Calculations on interstitial Cr in hexagonal Hf [P6$_{3}$/mmc] with PBEsol on r²SCAN geometries yield an atomic magnetic moment of chromium of 0 Bohr magnetons. With DFT (r2SCAN), we obtain for diffusion of interstitial Cr in hexagonal HfB$_{2}$ [P6/mmm] a μ(Cr) in the lowest-energy state of 2.04 Bohr magnetons, a ΔV$_{rel}$ (ground state) of 25.9 Å^3 and a shortest Cr-B distance in the lowest-energy state of 1.95 Å.